DFT results

The reaction As-As + HF → As-F + H-As of one molecule with one As-As bond in non-crystalline As2Se3 (at one 2.46 Å bond picked as typical, with the attacked As bonded to 2 Se and 1 As, and the leaving As to 2 Se and 1 As at angles of 88° and 105° to the bond, in the product) was studied in r²SCAN+rVV10 (remark: a learned potential made the glass), where its q_Bader(attacked As) equals 0.94 e, its Bader charge of the leaving arsenic equals 0.62 e, its atoms-in-molecules (AIM) net charge of the molecule's fluorine equals -0.72 e and its Bader charge of the transferred hydrogen equals -0.21 e.